Simulation summary

formula  system  functional  remark  C_Q(¹⁷O) [MHz]
low-density a-InGaZnO₄ model with ρ = 5.24 g·cm⁻³  O atom (bonded to 2 In, 1 Ga and 1 Zn; to 1 In, 1 Ga and 1 Zn without the defect; 3.39 Å from the defect) at interstitial H (charge -1; as a hydroxyl; nearest metals Zn at 2.4 Å, Zn at 2.4 Å, Ga at 2.6 Å, In at 2.9 Å and In at 3.5 Å)  HSE06 on r2SCAN geometries  such values missed their lab check; a learned potential made the glass; it may ionize in a larger cell; metals trap two of the electrons, and in HSE06 such forms are almost never as stable as charge +1; the sign means little, as η is near 1  -2.57